First-principles data

At the SevenNet-0 (machine-learned potential) level, Mn2FeGe (Ama2) (-4.5% uniaxial strain along [001]) shows a volume of 11.6 Å³/atom.

At the PET-OMAD-S (machine-learned potential) level, TaGa2 (P6/mmm) shows a volume of 15.7 Å³/atom.

At the GGA-PBE level, trigonal Al$_{6}$P$_{3}$As$_{2}$Sb (P3m1) shows a volume of 23.1 Å³/atom.

According to LDA, trigonal SnGeSi$_{4}$ (P3m1) has a volume of 21.9 Å³/atom.

At the GGA-PBEsol level, SnPbS2 (Imma) shows a volume of 24.7 Å³/atom.

At the GGA-PBEsol level, orthorhombic Ru$_{2}$RhCo (Pmm2) (under biaxial strain of +2% in the (001) plane) shows a volume of 13.0 Å³/atom.

At the PET-OMAD-S (machine-learned potential) level, ZnHgTe2 (R3m) (+2% biaxial strain in the (0001) plane) shows a volume of 32.0 Å³/atom.

At the GGA-PBEsol level, rhombohedral ScAl$_{2}$InO$_{6}$ (R3) shows a volume of 10.0 Å³/atom.